According to r2SCAN+rVV10//rev-vdW-DF2, NH* + * → H* + N* on Co(0001), with * a surface site (remark: the same calculation in rev-vdW-DF2 missed its lab check) has an activation barrier from the adsorbed reactant of 1.50 eV.

According to optB88-vdW//rev-vdW-DF2, the elementary step MoO2Br2* → MoOBr2* + O* on Br-covered Mo(110) with 5.3 preadsorbed Br atoms per nm² (A = 1.12 nm²) (remark: the same calculation in rev-vdW-DF2 missed its lab check on clean surfaces' barriers; the layer rearranges into a higher form than its reference, and a lower one may exist; the saddle has no imaginary mode on a rigid slab) has an activation barrier from the adsorbed reactant of 0.10 eV.

According to r2SCAN+rVV10//rev-vdW-DF2, the reaction AlH3(N(CH3)3)* → AlH2(N(CH3)3)* + H* on Al/Sc-terminated Al3Sc(111) precovered with 10.3 Sc per nm² (A = 1.16 nm²) (remark: the same calculation in rev-vdW-DF2 missed its lab check on clean surfaces' barriers; may include the slab's own magnetism; it may split as it lands; the saddle has no imaginary mode on a rigid slab) has an activation barrier from the adsorbed reactant of 0.10 eV.

According to optB88-vdW//rev-vdW-DF2, the reaction Al(CH3CH(CH2)CH3)F* → Al(CH3CH(CH2)CH3)* + F* on Al-terminated Al3Ta(110) (remark: the same calculation in rev-vdW-DF2 missed its lab check; the top lies below the separated reactants or products) has an activation barrier from the adsorbed reactant of 0.61 eV.

At the RPBE//rev-vdW-DF2 level, SiBrI3* → SiI3* + Br* on the Si-terminated C54-TiSi2(111) surface (remark: only an estimate, as no saddle converged; the reactant is unbound in this method, so this means little) shows an activation barrier from the adsorbed reactant of 0.14 eV.

At the rev-vdW-DF2 level, the reaction CH3C(CH)NCCHN* → CH3C(CH)NC* + HCN* on Co/Si-terminated CoSi(100) (remark: this method missed its lab check) shows an activation barrier from the adsorbed reactant of 1.15 eV.

At the rev-vdW-DF2 level, the reaction N(CH3)3(a) → CH3N(CH2)CH3(a) + H(a) on δ-Ni2Si(100), Ni termination, b < a < c axis convention (remark: this method missed its lab check) shows an activation barrier from the adsorbed reactant of 1.07 eV and an energy of the transition state relative to the gas-phase reactant of -0.44 eV.

According to rev-vdW-DF2, the reaction Zn(Me-amd)* → Zn* + Me-amd* on Cu(111) (Me-amd: N,N'-dimethylacetamidinate) (remark: this method missed its lab check; the saddle has no imaginary mode on a rigid slab) has an activation barrier from the adsorbed reactant of 0.05 eV.

At the r2SCAN+rVV10//rev-vdW-DF2 level, the reaction Ru(PhEt)(chd)* → Ru(cyclo[CH2CHCHCHCHCH])(PhEt)* + H* on Ru(0001) precovered with 1.3 PhEt per nm² (1.59 nm² cell, PhEt: ethylbenzene, chd: 1,3-cyclohexadiene) (remark: the same calculation in rev-vdW-DF2 missed its lab check on clean surfaces' barriers) shows an activation barrier from the adsorbed reactant of 0.80 eV and an energy of the transition state less that on the clean surface, both relative to the gas of 0.25 eV.

At the rev-vdW-DF2 level, Al(iPr-amd)(C2H5)2* → Al(C2H5)2* + iPr-amd* on Al/Ni-terminated NiAl(110) (iPr-amd: N,N'-diisopropylacetamidinate) (remark: this method missed its lab check; a much lower path may exist; DFT didn't follow the whole path) shows an activation barrier from the adsorbed reactant of 1.11 eV and an energy of the transition state relative to the gas-phase reactant of 0.17 eV.

According to r2SCAN+rVV10//rev-vdW-DF2, the elementary step SiClF3* + * → SiClF2* + F* on Mo3Si(110) with Si termination (remark: the same calculation in rev-vdW-DF2 missed its lab check) has an activation barrier from the adsorbed reactant of 0.77 eV and an energy of the transition state relative to the gas-phase reactant of 0.43 eV.

At the RPBE//rev-vdW-DF2 level, F transfer from adsorbed SiClF to the Ni/Si-terminated NiSi(010) surface (unit cell with b < a < c) to give SiCl* and F* shows an activation barrier from the adsorbed reactant of 0.33 eV.

At the RPBE//rev-vdW-DF2 level, the reaction CCHCHC(O)CHC* → CHCHC* + CCHCO* on Rh(111) shows an activation barrier from the adsorbed reactant of 0.66 eV.

According to rev-vdW-DF2, SiCl2N(C(CH3)(NCH(CH3)2))(CH(CH3)2)* → SiClN(C(CH3)(NCH(CH3)2))(CH(CH3)2)* + Cl* on the Co/Si-terminated CoSi2(110) surface (remark: this method missed its lab check; the saddle has no imaginary mode on a rigid slab) has an activation barrier from the adsorbed reactant of 0.32 eV.

At the rev-vdW-DF2 level, the reaction CH3C(CH2)OH* → CH2C(CH2)OH* + H* on Ni(111) (remark: this method missed its lab check) shows an activation barrier from the adsorbed reactant of 0.67 eV and an energy of the transition state relative to the gas-phase reactant of -0.45 eV.

According to rev-vdW-DF2, the reaction AlH2(Cp)* → AlH2* + (Cp)* on Al-terminated γ-TiAl(110) (remark: this method missed its lab check; a bond is so stretched that an adsorbate may be little more than its pieces) has an activation barrier from the adsorbed reactant of 0.76 eV.

At the optB88-vdW//rev-vdW-DF2 level, the decomposition of adsorbed HCO to adsorbed CO and adsorbed H on the nitrogen-terminated (10-11) face of ε-TaN (remark: the same calculation in rev-vdW-DF2 missed its lab check; the saddle has no imaginary mode on a rigid slab; the barrier may be too low, as DFT didn't follow the whole path) shows an activation barrier from the adsorbed reactant of 1.43 eV.

At the r2SCAN+rVV10//rev-vdW-DF2 level, SiCl2I(ads) → SiClI(ads) + Cl(ads) on Si-terminated RhSi(011) (MnP type, axes b < a < c) (remark: the same calculation in rev-vdW-DF2 missed its lab check; the saddle has no imaginary mode on a rigid slab) shows an activation barrier from the adsorbed reactant of 0.06 eV.

According to rev-vdW-DF2, the reaction Al(N(CH3)2)(EtCp)* → Al(N(CH3)2)* + (EtCp)* on Al/Co-terminated CoAl(110) (remark: this method missed its lab check; the program warned about an electronic state) has an activation barrier from the adsorbed reactant of 0.45 eV.

At the r2SCAN+rVV10//rev-vdW-DF2 level, the elementary step CH2CH(O)CHC* + * → CHCH(O)CHC* + H* on Ir(111) (remark: the same calculation in rev-vdW-DF2 missed its lab check) shows an activation barrier from the adsorbed reactant of 0.70 eV.

At the rev-vdW-DF2 level, CH3CH(CH2)CH3* → CH3C(CH2)CH3* + H* on Al/Ir-terminated IrAl(110) (remark: this method missed its lab check) shows an activation barrier from the adsorbed reactant of 0.51 eV.

According to r2SCAN+rVV10//rev-vdW-DF2, the reaction AlH(CH3)2Br* → Al(CH3)2Br* + H* on Al-terminated Al3Ti(110) (remark: the same calculation in rev-vdW-DF2 missed its lab check; the top lies below the separated reactants or products) has an activation barrier from the adsorbed reactant of 0.06 eV.

At the rev-vdW-DF2 level, the transfer of one hydrogen atom from adsorbed Mo(NH)Br3 to the Mo/N-terminated β-Mo2N(001) surface to leave adsorbed MoNBr3 (remark: this method missed its lab check; the program warned about an electronic state) shows an activation barrier from the adsorbed reactant of 1.00 eV.

According to RPBE//rev-vdW-DF2, the reaction CH3NH* → CH2NH* + H* on Si-terminated IrSi(011) (axes b < a < c) has an activation barrier from the adsorbed reactant of 0.93 eV.